Calculated properties

At the GGA-PBEsol level, ordered Mg₀.₂Zn₀.₈S₀.₈Se₀.₂ [R3m] (under biaxial strain of +1% in the (0001) plane) shows a minimum optical phonon frequency ω_min at the Γ point (imaginary modes negative) of 41.52 cm⁻¹, a direction-averaged optical dielectric constant of 5.894, a long-wavelength refractive index n_∞ averaged over polarisation directions of 2.428 and a Δn (n_e − n_o) of -0.042. According to HLE17, SrCaSi [P4₂/mmc] has a directional harmonic mean hole mass ⟨1/m_h*⟩⁻¹ of 0.794 m0.